{"compound": "Nb2N", "space_group": "P-31m, #162", "system": "F in an interstitial position (F_i), HF/H2 atmosphere at 1 bar per gas, in the absence of compound formation", "method": "r2SCAN", "remark": "not checked against measurements", "log₁₀ ceq (dissolved F atoms per host atom, T = 100 °C)": -31.0, "log₁₀ ceq (dissolved F atoms per host atom, T = 400 °C)": -19.5, "log₁₀ ceq (dissolved F atoms per host atom, T = 800 °C)": -14.0}
{"compound": "Nb", "space_group": "Im-3m, #229", "system": "F in an interstitial position (F_i), HF/H2 atmosphere at 1 bar per gas, in the absence of compound formation", "method": "r2SCAN+rVV10 on rescaled r2SCAN geometries", "remark": "not checked against measurements", "log₁₀ ceq (dissolved F atoms per host atom, T = 100 °C)": -8.8, "log₁₀ ceq (dissolved F atoms per host atom, T = 400 °C)": -6.6, "log₁₀ ceq (dissolved F atoms per host atom, T = 800 °C)": -5.5}
{"compound": "VC", "space_group": "Fm-3m, #225", "system": "F in an interstitial position (F_i), F on the C site with the host atom pushed off it, p(F2) = 1 bar, assuming no compound formation", "method": "RPBE on rescaled r2SCAN geometries", "remark": "not checked against measurements; run without spin, though r2SCAN would give the crystal moments", "log₁₀ ceq (dissolved F atoms per host atom, T = 100 °C)": -7.2, "log₁₀ ceq (dissolved F atoms per host atom, T = 400 °C)": -5.6, "log₁₀ ceq (dissolved F atoms per host atom, T = 800 °C)": -4.7}
{"compound": "Au", "space_group": "Fm-3m, #225", "system": "bound vacancy–fluorine pair, exposed to HF and H2 at 1 bar each, equilibrium vacancy population, compound formation suppressed", "method": "r2SCAN", "remark": "not checked against measurements; it has a very soft mode at the vacancy, so its vibrations are rough", "log₁₀ ceq (dissolved F atoms per host atom, T = 100 °C)": -24.6, "log₁₀ ceq (dissolved F atoms per host atom, T = 400 °C)": -14.8, "log₁₀ ceq (dissolved F atoms per host atom, T = 800 °C)": -10.1}